Simulation summary

- GaRhVTi (110) in F-43m, 6.5 Å film: r²SCAN+D3(BJ)-ATM total magnetic moment per atom 0.75 Bohr magnetons per atom
- Ba2InTe4 in P21/m: HSE06 hybrid DFT (remark: doubtful: the k-points may have missed a band edge, or a crossing of bands) density of states within about 0.4 eV of the Fermi energy 0.015 states/eV per atom
- ordered In0.25Al0.75P0.75Sb0.25 in R3m, substitutional Mg impurity at the Al site (MgAl) (next to 4 P), 1 in 12: DD-RSH-CAM (remark: doubtful) calculated maximum gap around the Fermi energy 0.887 eV, total magnetic moment per cell 0.000 μ_B, maximum local spin moment 0.000 μ_B
- In2Pd4Ti3 in P-3m1: MACE-MPA-0 (machine-learned potential) second-order elastic constant C44 28.11 GPa, Poisson's ratio (Voigt–Reuss–Hill average) 0.391, longitudinal sound velocity vl (polycrystalline) 4.282 km s⁻¹, polycrystalline shear wave velocity 1.811 km s⁻¹, Debye characteristic temperature from elastic data 238.2 K
- Ti5Se4 in I4/m, Fe substituting for Ti (12-fold site), 1 in 15: HSE06 hybrid DFT (remark: doubtful: the run may have ended in a false, metastable or unconverged electronic or spin state) total magnetic moment per cell 1.964 μ_B
- NbSc2B6 in P6/mmm: PET-MAD-S 1.6 (machine-learned potential) enthalpy of formation -0.97 eV atom⁻¹
- orthorhombic lanthanum tantalate, substitutional Ce impurity at the Ta site (CeTa), 1 in 4: PET-OMat-S (machine-learned potential) substitutional energy 2.07 eV
- Mg3V2O8 in R-3m, (0001) surface, 4.6 Å film: GGA-PBEsol surface energy γ 1.98 J m-2
- Ti5Cr in Cmmm, (100) surface, 4.5 Å film: MACE-MPA-0 (machine-learned potential) surface energy γ 1.52 J m-2
- CuScSe2 in P3m1: HSE06 hybrid DFT enthalpy of formation -1.33 eV atom⁻¹
- Ga2Os in Fddd, neutral antisite Ga on the Os sublattice (GaOs), 36-atom cell: HSE06 hybrid DFT calculated highest occupied to lowest unoccupied eigenvalue gap 0.000 eV
- Al2Ti5C3 MAX phase, substitutional Mg impurity at the Al site (MgAl), 1 in 8: r2SCAN meta-GGA substitutional energy 1.15 eV
- SrLaNiO4 in I4mm, Sn substituting for Ni, 1 in 5: HSE06 hybrid DFT substitutional energy -2.25 eV
- Co2MoTi3Si3 in Amm2, substitutional Nb impurity at the Ti site (NbTi) (site 2 of 2), 1 in 12: r2SCAN meta-GGA density of states within about 0.4 eV of the Fermi energy 0.532 states/eV per atom
- Pd2LaMgGe2 (10-10) in P-3m1, 7.5 Å film: GGA-PBEsol work function Φ 4.56 eV
- Sc2ZrAl6 in P6/mmm, neutral Al-on-Sc antisite, 54-atom cell, from the pure elements: MS-B86bl (remark: doubtful: it includes the strain energy of another functional's geometry) ΔEf 1.72 eV